## CaAu₆Zn₆ (C2/m), neutral missing zinc atom (v_Zn) (site 1 of 2), 26-site supercell, all Δμ = 0 relative to the elemental phases
PBEsol results
formation energy E_f: 0.98 eV

## NiTeS, neutral missing sulfur atom (v_S) in a sheet, 36-site supercell, all Δμ = 0 relative to the elemental phases
LDA results
remark: doubtful: it includes the strain energy of another functional's geometry
formation energy E_f: 0.71 eV

## MgPt₂Ga (P6₃/mmc), neutral platinum self-interstitial (Ptᵢ), 32-site supercell, all Δμ = 0 relative to the elemental phases
OFR2 results
remark: doubtful: it includes the strain energy of another functional's geometry
formation energy E_f: -0.95 eV

## AuSbS₂ (P1̄), neutral missing antimony atom (v_Sb), 32-site supercell, all Δμ = 0 relative to the elemental phases
r²SCAN+D3(BJ) results
formation energy E_f: 2.22 eV

## SnGe₈C (Cm), neutral germanium self-interstitial (Geᵢ), 30-site supercell, all Δμ = 0 relative to the elemental phases
PBEsol results
remark: doubtful: the reference from which the result counts may be unsound
formation energy E_f: -0.99 eV

## Ti₂VGe₂ (P4/mbm), neutral titanium antisite on the germanium site (Ti_Ge), 30-site supercell, all Δμ = 0 relative to the elemental phases
r2SCAN results
formation energy E_f: 2.95 eV

## ordered In₀.₆₂₅Al₀.₃₇₅As (Cm), neutral missing arsenic atom (v_As) (site 7 of 8), 32-site supercell, all Δμ = 0 relative to the elemental phases
HSE06 results
remark: doubtful: it includes the strain energy of another functional's geometry
formation energy E_f: 3.05 eV

## Sr₃ScIn₁₂ (P4/mmm), neutral missing strontium atom (v_Sr) (site 1 of 2), 32-site supercell, all Δμ = 0 relative to the elemental phases
r2SCAN results
formation energy E_f: 2.05 eV